HSE06+D3 run on triclinic C20H20S2 in P-1, no. 2, P = 1 GPa finished: theoretical E_g (direct) = 3.431 eV
PBEsol0 run on Fe3AlInSi3 in P-1, +1% biaxial strain in the (001) plane (remark: doubtful) finished: theoretical E_g (direct) = 1.643 eV